formula; space group; functional; result
AuNi₈; I4/mmm; r²SCAN; "bare Drude plasma energy 6.42 eV; lowest bare plasma energy over all polarisations 6.22 eV; plasmonic FOM (−Re ε/Im ε) at 633 nm 0.92; absorptance averaged over the solar spectrum in the opaque limit 26 %; daylight transmission at 10 nm thickness 23 %; hyperbolic window width 0.00 eV"
Sr2YPd4Sb3; P-4m2; r²SCAN; "bare Drude plasma energy 3.05 eV; lowest bare plasma energy over all polarisations 2.55 eV; lowest bulk plasmon energy 12.77 eV; absorptance averaged over the solar spectrum in the opaque limit 53 %; daylight transmission at 10 nm thickness 42 %; hyperbolic window width 0.00 eV"
Al₅La₃; Cmcm; r²SCAN; "bare Drude plasma energy 2.14 eV; lowest bare plasma energy over all polarisations 1.91 eV; lowest bulk plasmon energy 12.46 eV; absorptance averaged over the solar spectrum in the opaque limit 45 %; daylight transmission at 10 nm thickness 24 %; hyperbolic window width 0.00 eV"
La2Au3Zn4Al; P-4m2; r²SCAN; "bare Drude plasma energy 4.78 eV; lowest bare plasma energy over all polarisations 3.37 eV; lowest bulk plasmon energy 12.19 eV; plasmonic FOM (−Re ε/Im ε) at 633 nm 0.57; absorptance averaged over the solar spectrum in the opaque limit 34 %; daylight transmission at 10 nm thickness 34 %"
RuAl3; Cmcm; r²SCAN; "bare Drude plasma energy 4.23 eV; lowest bare plasma energy over all polarisations 2.68 eV; lowest bulk plasmon energy 19.26 eV; absorptance averaged over the solar spectrum in the opaque limit 51 %; daylight transmission at 10 nm thickness 32 %; hyperbolic window width 0.05 eV"
GaSrBaSi; Amm2; r²SCAN; "bare Drude plasma energy 2.00 eV; lowest bare plasma energy over all polarisations 0.77 eV; lowest bulk plasmon energy 11.04 eV; absorptance averaged over the solar spectrum in the opaque limit 58 %; daylight transmission at 10 nm thickness 32 %; hyperbolic window width 0.13 eV"
CaHfCu10; Pmmm; r²SCAN; "bare Drude plasma energy 5.13 eV; lowest bare plasma energy over all polarisations 3.86 eV; lowest bulk plasmon energy 8.19 eV; plasmonic FOM (−Re ε/Im ε) at 633 nm 0.84; absorptance averaged over the solar spectrum in the opaque limit 28 %; daylight transmission at 10 nm thickness 36 %"
Al₂Au₅Ag; Immm; r²SCAN; "bare Drude plasma energy 7.06 eV; lowest bare plasma energy over all polarisations 6.66 eV; plasmonic FOM (−Re ε/Im ε) at 633 nm 1.2; absorptance averaged over the solar spectrum in the opaque limit 24 %; daylight transmission at 10 nm thickness 29 %; hyperbolic window width 0.00 eV"
Y3Ni4Ga2; C2/m; r²SCAN; "bare Drude plasma energy 3.54 eV; lowest bare plasma energy over all polarisations 2.65 eV; lowest bulk plasmon energy 13.87 eV; plasmonic FOM (−Re ε/Im ε) at 633 nm 0.17; absorptance averaged over the solar spectrum in the opaque limit 39 %; daylight transmission at 10 nm thickness 28 %"
La4Pd12Sn; Im-3m; r²SCAN; "bare Drude plasma energy 3.08 eV; lowest bulk plasmon energy 10.16 eV; absorptance averaged over the solar spectrum in the opaque limit 49 %; daylight transmission at 10 nm thickness 25 %; average imaginary part of the interband relative permittivity (800–2500 nm) 26"
AuIr₂B₂; I4/mmm; r²SCAN; "bare Drude plasma energy 4.96 eV; lowest bare plasma energy over all polarisations 1.38 eV; lowest bulk plasmon energy 17.88 eV; absorptance averaged over the solar spectrum in the opaque limit 39 %; daylight transmission at 10 nm thickness 15 %; hyperbolic window width 0.49 eV"
GaCu₄La; Cmmm; r²SCAN; "bare Drude plasma energy 5.05 eV; lowest bare plasma energy over all polarisations 4.31 eV; lowest bulk plasmon energy 12.31 eV; plasmonic FOM (−Re ε/Im ε) at 633 nm 1.0; absorptance averaged over the solar spectrum in the opaque limit 33 %; daylight transmission at 10 nm thickness 42 %"
Ir₂LaB₂; Fddd; r²SCAN; "bare Drude plasma energy 3.69 eV; lowest bare plasma energy over all polarisations 2.93 eV; lowest bulk plasmon energy 12.60 eV; absorptance averaged over the solar spectrum in the opaque limit 54 %; daylight transmission at 10 nm thickness 35 %; hyperbolic window width 0.00 eV"
Co2ZnSi; Fm-3m; r²SCAN; "bare Drude plasma energy 4.72 eV; lowest bulk plasmon energy 20.27 eV; absorptance averaged over the solar spectrum in the opaque limit 47 %; daylight transmission at 10 nm thickness 29 %; average imaginary part of the interband relative permittivity (800–2500 nm) 22"
PdRh₂La₄; I4̄2d; r²SCAN; "bare Drude plasma energy 1.58 eV; lowest bare plasma energy over all polarisations 1.53 eV; lowest bulk plasmon energy 10.63 eV; absorptance averaged over the solar spectrum in the opaque limit 43 %; daylight transmission at 10 nm thickness 23 %; hyperbolic window width 0.00 eV"
Mg8Au2Ga; Immm; r²SCAN; "bare Drude plasma energy 5.67 eV; lowest bare plasma energy over all polarisations 5.34 eV; lowest bulk plasmon energy 11.43 eV; plasmonic FOM (−Re ε/Im ε) at 633 nm 0.39; absorptance averaged over the solar spectrum in the opaque limit 28 %; daylight transmission at 10 nm thickness 15 %"
Sc2Pd3Si4; Cmce; r²SCAN; "bare Drude plasma energy 2.90 eV; lowest bare plasma energy over all polarisations 2.77 eV; lowest bulk plasmon energy 18.03 eV; absorptance averaged over the solar spectrum in the opaque limit 44 %; daylight transmission at 10 nm thickness 26 %; hyperbolic window width 0.00 eV"
RhNd₂Si₃; P6/mmm; r²SCAN; "bare Drude plasma energy 3.09 eV; lowest bulk plasmon energy 15.04 eV; absorptance averaged over the solar spectrum in the opaque limit 50 %; daylight transmission at 10 nm thickness 30 %; hyperbolic window width 0.00 eV; average imaginary part of the interband relative permittivity (800–2500 nm) 23"
La3Ta2As2N4; I4/mmm; r²SCAN; "bare Drude plasma energy 2.22 eV; lowest bare plasma energy over all polarisations 0.29 eV; lowest bulk plasmon energy 0.75 eV; onset of interband transitions 0.51 eV; transparency window width above the plasmon energy 0.32 eV; absorptance averaged over the solar spectrum in the opaque limit 63 %"
SrRh2B2N; I4/mmm; r²SCAN; "bare Drude plasma energy 4.70 eV; lowest bare plasma energy over all polarisations 2.27 eV; lowest bulk plasmon energy 14.33 eV; absorptance averaged over the solar spectrum in the opaque limit 47 %; daylight transmission at 10 nm thickness 31 %; hyperbolic window width 0.36 eV"
Cu₅Pd₅Ca₂; Pmmm; r²SCAN; "bare Drude plasma energy 4.84 eV; lowest bare plasma energy over all polarisations 4.51 eV; lowest bulk plasmon energy 7.24 eV; plasmonic FOM (−Re ε/Im ε) at 633 nm 0.38; absorptance averaged over the solar spectrum in the opaque limit 40 %; daylight transmission at 10 nm thickness 33 %"
Ga₂Nb₄C; Fd3̄m; r²SCAN; "bare Drude plasma energy 2.56 eV; lowest bulk plasmon energy 19.49 eV; plasmonic FOM (−Re ε/Im ε) at 633 nm 0.01; absorptance averaged over the solar spectrum in the opaque limit 42 %; daylight transmission at 10 nm thickness 22 %; average imaginary part of the interband relative permittivity (800–2500 nm) 43"
Rh₂Ti₃; P4/mmm; r²SCAN; "bare Drude plasma energy 4.10 eV; lowest bare plasma energy over all polarisations 2.45 eV; lowest bulk plasmon energy 10.58 eV; absorptance averaged over the solar spectrum in the opaque limit 41 %; daylight transmission at 10 nm thickness 29 %; hyperbolic window width 0.00 eV"
Ga₂Au₆Sb; C2/m; r²SCAN; "bare Drude plasma energy 5.60 eV; lowest bare plasma energy over all polarisations 4.67 eV; lowest bulk plasmon energy 10.77 eV; plasmonic FOM (−Re ε/Im ε) at 633 nm 1.0; absorptance averaged over the solar spectrum in the opaque limit 24 %; daylight transmission at 10 nm thickness 19 %"
Cr4Mn5Al; P4/mmm; r²SCAN; "bare Drude plasma energy 4.00 eV; lowest bare plasma energy over all polarisations 2.64 eV; lowest bulk plasmon energy 16.11 eV; absorptance averaged over the solar spectrum in the opaque limit 50 %; daylight transmission at 10 nm thickness 32 %; hyperbolic window width 0.00 eV"
Pt₂Rh₂Ru; Immm; r²SCAN; "bare Drude plasma energy 7.17 eV; lowest bare plasma energy over all polarisations 6.56 eV; plasmonic FOM (−Re ε/Im ε) at 633 nm 1.1; absorptance averaged over the solar spectrum in the opaque limit 17 %; daylight transmission at 10 nm thickness 11 %; hyperbolic window width 0.00 eV"
ZnMn₂V; P4/mmm; r²SCAN; "bare Drude plasma energy 2.91 eV; lowest bare plasma energy over all polarisations 0.53 eV; lowest bulk plasmon energy 14.24 eV; absorptance averaged over the solar spectrum in the opaque limit 50 %; daylight transmission at 10 nm thickness 18 %; hyperbolic window width 0.15 eV"
Sn₂GaPd₈; Immm; r²SCAN; "bare Drude plasma energy 5.53 eV; lowest bare plasma energy over all polarisations 4.81 eV; plasmonic FOM (−Re ε/Im ε) at 633 nm 0.49; absorptance averaged over the solar spectrum in the opaque limit 35 %; daylight transmission at 10 nm thickness 32 %; hyperbolic window width 0.00 eV"
Zr3Pd4Ge2Si2; Immm; r²SCAN; "bare Drude plasma energy 1.66 eV; lowest bare plasma energy over all polarisations 1.04 eV; lowest bulk plasmon energy 17.79 eV; absorptance averaged over the solar spectrum in the opaque limit 48 %; daylight transmission at 10 nm thickness 23 %; hyperbolic window width 0.00 eV"
La2PtSi3; P6/mmm; r²SCAN; "bare Drude plasma energy 2.92 eV; lowest bare plasma energy over all polarisations 2.86 eV; lowest bulk plasmon energy 14.03 eV; absorptance averaged over the solar spectrum in the opaque limit 51 %; daylight transmission at 10 nm thickness 25 %; hyperbolic window width 0.00 eV"
Ru₂FeTa; P4/mmm; r²SCAN; "bare Drude plasma energy 3.78 eV; lowest bare plasma energy over all polarisations 2.56 eV; lowest bulk plasmon energy 14.97 eV; absorptance averaged over the solar spectrum in the opaque limit 42 %; daylight transmission at 10 nm thickness 11 %; hyperbolic window width 0.00 eV"
Nb12RuIn3; Pmmm; r²SCAN; "bare Drude plasma energy 2.73 eV; lowest bare plasma energy over all polarisations 2.47 eV; lowest bulk plasmon energy 19.60 eV; plasmonic FOM (−Re ε/Im ε) at 633 nm 0.24; absorptance averaged over the solar spectrum in the opaque limit 34 %; daylight transmission at 10 nm thickness 17 %"